DFT results

HISS run on Si (elemental silicon), complex of a Si vacancy and an interstitial Li atom (V_Si–Li_i), total magnetization (μB): 2 for q = +1, 3 for q = 0 (remark: the spin is unsure) finished: mass-weighted displacement ΔQ between charge states +1 and 0 = 1.91 amu^½ Å, maximum atomic displacement between charge states +1 and 0 = 0.44 Å
PBEsol ΔSCF on r²SCAN+rVV10 geometries run on amorphous SiO2 with 4.1 Si-CH3 per nm², C atom (in C3H6O2; bonded to 3 H and C) of reacted EtCOOH (turned into C4H9O2 (with CH3 from the slab, on Si)), coverage 0.69 per nm² (remark: its lab check passed, but had no case like this; one small patch, and a learned potential made the glass; other products may be lower) finished: C 1s core-level binding energy (CLBE, from the surface's pre-adsorption vacuum level, aligned to one measured peak) = 289.78 eV
optB88-vdW//r²SCAN+rVV10 run on W(110) (clean surface), reaction Hf(NMe2)4 → C8H23HfN4* + H* (by C-H scission; Hf(NMe2)4 = tetrakis(dimethylamido)hafnium) at a full inhibitor layer of trimethoxy(propyl)silane (bound by Si(nPr)(OMe)3 → SiC5H13O2* + CH2O* + ½ H2; 2.0 per nm²), 1.48 nm² surface unit cell (remark: not checked against measurements; the inhibitors move aside, over an unknown barrier) finished: energy change of reaction from isolated reactants to adsorbed products = -0.27 eV
vdW-DF2 run on tBuNH2 adsorbed on bare CoSi2(111), ending in a Si-Co-Si trilayer, molecular adsorbate, areal density 0.91 nm⁻² (remark: not checked against measurements) finished: E_ads (negative for stable adsorption) = -0.77 eV
optB88-vdW//rev-vdW-DF2 run on the reaction Mo((CH3)3CN)2(N(CH3)2)* → Mo((CH3)3CN)(N(CH3)2)* + (CH3)3CN* on Si-terminated Mo3Si(110) (remark: the same calculation in rev-vdW-DF2 missed its lab check) finished: forward activation barrier from the adsorbed reactant = 0.83 eV
transition-state theory on rev-vdW-DF2//r²SCAN+rVV10 run on β-Si3N4(0001) with a mixed termination of Si-H at 6.0 nm⁻² and NH at 6.0 nm⁻², reaction N-H* + RuO4 → N-RuO3(OH)*, 1.50 nm² surface unit cell, gas-phase pressure of 10 Pa (remark: this method missed its lab check on sticking probabilities; an electron probably moves on adsorption; with estimated vibrations) finished: log10 of the forward rate constant from the adsorbed state (s⁻¹) at 250 °C = -3.9
LAK on r²SCAN geometries run on amorphous InGaZnO4, O atom (bonded to 2 In and 1 Ga; 2.98 Å from the defect) at an O vacancy holding one H (charge -1; as H on metal; the missing O was bonded to 1 In, 1 Ga and 1 Zn; nearest metals In at 1.5 Å, Ga at 1.6 Å, Ga at 2.6 Å, Ga at 3.5 Å and Ga at 3.6 Å) (remark: such values missed their lab check; a learned potential made the glass; the structure isn't a minimum in HSE06; metals trap two of the electrons, and in HSE06 such forms are almost never as stable as charge +1) finished: ¹⁷O quadrupolar coupling constant C_Q = 5.29 MHz
HSE06 ΔSCF on r²SCAN geometries run on amorphous indium gallium zinc oxide with an atomic ratio of In:Ga:Zn = 5:1:6, In atom (with a share of the trapped electrons; neighbours O at 2.04, 2.10 and 2.25 Å; nearest metal Zn at 2.83 Å; 1.65 Å from the defect) at an O vacancy (charge 0; the missing O was bonded to 2 In and 2 Zn; nearest metals In at 1.6 Å, Zn at 1.8 Å, Zn at 2.1 Å, In at 2.3 Å and Ga at 3.7 Å) (remark: not checked against measurements; a learned potential made the glass) finished: core-electron binding energy shift ΔCEBE of In 3d from the In mean in the defect-free film = -0.46 eV
ωB97X-D3(BJ) run on gaseous GeF(OH)3⁻, doublet, anion of: fluorotrihydroxygermane finished: min. Hirshfeld spin pop. per OH ligand = 0.05, maximum Hirshfeld spin population on a single hydroxo ligand = 0.16
LAK + Landauer transport run on bcc Mo(001)/O/bcc Mo(001) junction with 3.4 O atoms per nm², layers listed bottom to top, close-packed directions aligned (remark: the same calculation in r2SCAN missed its lab check on sharp joins of pure metals; an idealized interface) finished: specific resistance = 0.377 fΩ m², mean electron reflection probability = 31.3 %, area-normalized Landauer conductance = 0.8298 ×10¹⁵ S/m²
LAK on r²SCAN geometries run on amorphous indium gallium zinc oxide with an atomic ratio of In:Ga:Zn = 5:1:3, O atom (bonded to 3 In; 3.32 Å from the defect) at an O vacancy holding two H (charge 0; as two H on metals; the missing O was bonded to 3 In and 1 Zn; nearest metals In at 2.0 Å, In at 2.5 Å, Zn at 2.5 Å, In at 2.7 Å and In at 2.8 Å) (remark: such values missed their lab check; a learned potential made the glass; includes a lasting rearrangement of the glass) finished: ¹⁷O quadrupolar coupling constant C_Q = 5.52 MHz
r²SCAN-D4//ωB97X-D3(BJ) run on the gas-phase ion-pair formation e⁻ + Sb(SiH3) → Sb⁻ + SiH3⁺ + e⁻ (remark: not checked against measurements) finished: thermodynamic threshold energy at 0 K = 9.42 eV
PBEsol on rescaled r²SCAN geometries run on IrO2 (iridium(IV) oxide) in P4_2/mnm, H at a vacancy trap on the Ir sublattice (remark: not checked against measurements) finished: log10 of the vacancy-to-host-atom ratio at which half of the hydrogen is trapped at 100 °C = -25.8, log10 of the vacancy-to-host-atom ratio at which half of the hydrogen is trapped at 400 °C = -14.7, log10 of the vacancy-to-host-atom ratio at which half of the hydrogen is trapped at 800 °C = -9.5
transition-state theory on r²SCAN+rVV10 run on amorphous Al2O3 with 7.2 OH per nm², reaction O-H* + MoCl5 → O-MoCl4* + HCl at a full inhibitor layer of phenol (bound by phenol + OH* → C6H5O* + H2O; 3.6 per nm²), less one molecule per cell,, 1.11 nm² cell, gas at 10 Pa (remark: not checked against measurements; one patch of a glass that a learned potential made; the slab has a lower form; with estimated vibrations) finished: log10 of the net rate per site in s⁻¹ at 250 °C, for this reaction in the absence of competing ones = 2.0, log10 of the net rate per site in s⁻¹ at 400 °C, for this reaction in the absence of competing ones = 1.4, log10 of the net rate per site in s⁻¹ at 550 °C, for this reaction in the absence of competing ones = 1.1
transition-state theory on r²SCAN+rVV10 run on amorphous HfO2 with 6.7 OH per nm², reaction SiMe3(NMe2) → SiMe3* + NMe2* (with further changes of bonds; SiMe3(NMe2) = (dimethylamino)trimethylsilane), 1.19 nm² cell, gas at 10 Pa (remark: this method missed its lab check on sticking probabilities; one patch of a glass that a learned potential made; with estimated vibrations) finished: log10 of the frequency factor for reaction of the adsorbed molecule in s⁻¹ at 250 °C = 11.8, log10 of the forward rate constant from the adsorbed state (s⁻¹) at 250 °C = -2.1
r²SCAN+rVV10 run on fluorinated (111) surface of cubic bixbyite In2O3, 3.4 F atoms/nm², reaction In* + 3 F* + SiCl4(g) → In vacancy + InF2Cl(g) + SiFCl3(g) at a top In atom (originally bonded to 3 O and 3 F), surface unit cell of 1.78 nm² (remark: this method missed its lab check on which materials etch) finished: overall ΔE per removed atom = 5.46 eV
LAK on r²SCAN geometries run on amorphous indium gallium zinc oxide with an atomic ratio of In:Ga:Zn = 4:2:3, Zn atom (neighbours O at 1.87, 1.89 and 2.09 Å; nearest metal Ga at 2.97 Å; 2.06 Å from the defect) at an O vacancy (charge +1; the missing O was bonded to 1 In, 1 Ga and 2 Zn; nearest metals Ga at 1.7 Å, Zn at 2.1 Å, Zn at 2.2 Å, In at 2.4 Å and Zn at 3.5 Å) (remark: not checked against measurements; a learned potential made the glass; the isotropic part lacks core polarization; this form is never the stable one in HSE06) finished: zinc-67 isotropic hyperfine constant = 7.6 MHz, ⁶⁷Zn HFC tensor principal value of least magnitude = -0.2 MHz, intermediate-magnitude principal value of the ⁶⁷Zn hyperfine tensor = 6.3 MHz, ⁶⁷Zn hyperfine principal value (largest in magnitude) = 16.6 MHz
r²SCAN+rVV10//rev-vdW-DF2 run on H2* dissociation to 2 H* on Ir(111) pre-covered with 16.5 Si atoms/nm², 1.03 nm² surface supercell (remark: the same calculation in rev-vdW-DF2 missed its lab check on clean surfaces' barriers; the layer has a lower arrangement that the search missed; the layer is metastable; the clean surface's value is doubtful; it binds differently on the clean surface) finished: change in transition-state energy from the clean surface, with both energies relative to the gas = 0.75 eV
optB88-vdW//rev-vdW-DF2 run on H2* + Br* → HBr* + H* on the silicon-terminated (112) surface of tetragonal WSi2 (remark: not checked against measurements) finished: reaction energy E_rxn, non-interacting separate adsorbates = 0.82 eV
RPBE ΔSCF on r²SCAN+rVV10 geometries run on bare Ru(0001) slab, Cl atom (bonded to Ta, and to 2 Ru of the surface; one of 2 alike) of intact adsorbed TaCl5, coverage 0.99 × 10¹⁴ cm⁻² (remark: not checked against measurements) finished: shift in chlorine 2p3/2 binding energy, referred to the vacuum level by adding the adsorbate-free surface's work function, from that of Ta-bonded Cl lying 2.32 Å from its heavy neighbor in TaCl5 vapor = -1.59 eV
r2SCAN run on an extra Cu atom in amorphous MoN, relaxed from the largest voids, mean over sites (remark: a learned potential made the glass) finished: q_Bader(Cu) at the energy minimum = 0.46 e, atoms-in-molecules (AIM) volume of Cu at its stable site = 11.1 Å^3, local magnetic moment of Cu in the relaxed position = 0.0 μ_B, d_min(Cu–X) at rest, X = any neighbouring atom = 1.98 Å
transition-state theory on HSE06-D3(BJ)//r²SCAN+rVV10 run on amorphous Ta2O5 surface bearing 4.7 OH groups per nm², tricarbonyl(trimethylenemethane)ruthenium adsorbed on a full inhibitor layer of trimethoxy(propyl)silane (bound by Si(nPr)(OMe)3 + H* → SiC5H13O2* + CH4O; 1.6 per nm²), 1.27 nm² surface unit cell (remark: not checked against measurements; one patch of a glass that a learned potential made; the slab has a lower form; with estimated vibrations) finished: Arrhenius activation energy for molecular desorption (250 °C) = 0.63 eV, log10(k_des/s⁻¹) for molecular desorption at 150 °C = 10.0, log10(k_des/s⁻¹) for molecular desorption at 250 °C = 11.5, log10(k_des/s⁻¹) for molecular desorption at 350 °C = 12.4
scalar-relativistic Hartree-Fock run on Cu + Ag system (two neutral atoms in free space), lowest-lying state found, central collision (b = 0), energy in the centre-of-mass frame (remark: not checked against measurements) finished: r_min at 1000 eV = 0.614 Å, r_min at 3000 eV = 0.4438 Å
rev-vdW-DF2 run on MoHCp2 adsorbed on Si-terminated tetragonal MoSi2(112) finished: shortest Mo–Si bond length between adsorbate and surface = 2.47 Å, shortest bond between an Mo atom of the adsorbate and an Mo atom of the surface = 3.20 Å, shortest C–Si bond length between adsorbate and surface = 2.00 Å, shortest H–Si bond length between adsorbate and surface = 1.72 Å, max. Mo-C bond length (adsorbate) = 2.52 Å, r_max(C–C), adsorbate-internal bonds = 1.49 Å